[DFT-LDA] matlockite PbFCl (100) surface, film thickness 8.0 Å: ionization potential = 6.83 eV
[DFT-LDA] α-ScHO2 (010) surface (Pnma), film thickness 4.9 Å: ionization potential = 5.59 eV
[DFT (PBE)] GeSc2SeTe3 (010) surface (Imm2), film thickness 8.7 Å: ionization potential = 4.43 eV
[DFT-LDA] Mg2Ge3O8, (100) film, about 10 Å thick (on the ordered crystal's own axes), with Sn for the outermost Mg: ionization potential = 6.39 eV
[DFT (PBEsol)] ScInO3 (0001) surface (R-3), film thickness 14.2 Å: ionization potential = 6.19 eV
[HSE06@PBE] HfZrSe4 (C2/m), sheet, 1 layer: ionization potential = 5.91 eV
[WC] SnS (010) surface (Pnma), film thickness 6.0 Å: ionization potential = 4.87 eV; vs observed: SnS (Pnma): ionisation energy = 4.71 eV (single crystal, 300 K, XPS)
[DFT (PBEsol)] KF (Fm-3m), (001) surface, 5.3 Å film: ionization potential = 6.00 eV; vs observed: KF (Fm-3m): ionisation energy = 10.44 eV (photoelectric threshold)
[SCAN] Sb4Se3Te3 (C2/m), two-dimensional structure, thickness of 2 layers: ionization potential = 5.07 eV
[r2SCAN meta-GGA] B2NP (R3m), (11-20) surface, 7.2 Å film: ionization potential = 5.15 eV
[optB86b-vdW] WMoS3Se (Pm), two-dimensional structure, thickness of 3 layers (remark: doubtful): ionization potential = 5.77 eV
[DFT (PBEsol)] Nb2O5 (Pmmn), (010) surface, 6.5 Å film: ionization potential = 5.58 eV; vs observed: Nb2O5 (phase not stated): ionisation energy = 7.79 eV
[r2SCAN+rVV10] SnSiO4 (100) surface (P-421m), film thickness 4.5 Å: ionization potential = 8.40 eV
[HSE06 hybrid DFT] GeBiSbTe4 (R3m), sheet, 1 layer (remark: doubtful): ionization potential = 5.28 eV
[PBE0@PBE] Mg2SnBr6, neutral Sn-on-Mg antisite (SnMg) in a sheet, simulation box of 27 atoms: ionization potential = 7.19 eV
[DFT (PBE)] Cd5S3Se2 (Cm), (010) surface, 4.3 Å film: ionization potential = 5.91 eV
[DFT (PBE)] MgCdSe2 (11-20) surface (P3m1), film thickness 8.6 Å: ionization potential = 6.08 eV
[DFT (PBE)] LiGaS2 (11-20) surface (R3m), film thickness 9.0 Å: ionization potential = 5.95 eV
[HSE06+D3(BJ)] CdScInO4 (11-20) surface (R3m), film thickness 5.2 Å: ionization potential = 6.20 eV
[PW91] WSSe (P-3m1), two-dimensional structure, thickness 1 layer (remark: doubtful): ionization potential = 5.00 eV
[r2SCAN meta-GGA] Ga4AlPAs4 (Cm), (010) surface, 7.9 Å film: ionization potential = 5.37 eV
[HSE06@PBE] BiSbSeTe2 (Cm), (010) surface, 4.2 Å film: ionization potential = 5.19 eV
[HSE03] ScGaN2 (11-20) surface (P3m1), film thickness 10.1 Å: ionization potential = 4.81 eV
[r2SCAN+rVV10] Ga3P2Sb (Imm2), (010) surface, 12.2 Å film: ionization potential = 4.76 eV